Q: What does r2SCAN meta-GGA give for a S_O center in monoclinic ZrO2 (space group P2_1/c, #14) (4e Wyckoff site with mixed coordination by zirconium (3) and oxygen (1), ⟨d⟩ = 2.21 Å over all neighbours)?
A: The Bader charge of the S atom in charge state +4 is 0.94 e.